Computed values

compound  symmetry  system  functional  result
PtY2Ge  P2_1/m  -  r²SCAN  formation energy -1.20 eV per atom
Pb2BiTe2Se2  C2/m  -  r2SCAN+rVV10  bulk modulus 36 GPa
Ca2MnZn2As2O2  I4/mmm  (107) surface  r²SCAN  work function 2.71 eV
Ga2AuTi  P4/mmm  -  r²SCAN  formation energy -0.42 eV per atom